DFT results

F12LiRb2Rh3 (space group R-3m, rhombohedral) / r2SCAN meta-GGA / mean atoms-in-molecules (AIM) charge on Rb 0.94 e / mean atoms-in-molecules (AIM) charge on Li 0.92 e / mean atoms-in-molecules (AIM) charge on Rh 1.68 e / mean atoms-in-molecules (AIM) charge on F -0.65 e
Na3O6RuTl2 (space group C2/m, monoclinic) / r2SCAN meta-GGA / mean atoms-in-molecules (AIM) charge on Na 0.87 e / mean atoms-in-molecules (AIM) charge on Tl 1.23 e / mean atoms-in-molecules (AIM) charge on Ru 1.78 e / mean atoms-in-molecules (AIM) charge on O -1.14 e
Ti3Nb2MoB4 (space group Amm2) / r2SCAN meta-GGA / mean atoms-in-molecules (AIM) charge on Ti 1.16 e / mean atoms-in-molecules (AIM) charge on Nb 0.80 e / mean atoms-in-molecules (AIM) charge on Mo 0.29 e / mean atoms-in-molecules (AIM) charge on B -1.34 e
La3Pd4Zn2 (space group C2/m, monoclinic) / r2SCAN meta-GGA / mean atoms-in-molecules (AIM) charge on La 1.50 e / mean atoms-in-molecules (AIM) charge on Pd -1.08 e / mean atoms-in-molecules (AIM) charge on Zn -0.09 e